Simulation summary

Calculations on CuI(110) (F-43m) on an InAs(110) (F-43m) substrate with r2SCAN+rVV10 with HSE06 band edges yield a valence band offset of CuI with respect to InAs of -0.258 eV and a conduction band offset of CuI with respect to InAs of 2.01 eV.
Calculations on the In(101) (I4/mmm)/Mg3Sb2(0001) (P-3m1) interface with r2SCAN+rVV10 yield a shortest film–substrate distance of 2.95 angstrom and a potential step due to the interface dipole of 0.614 eV.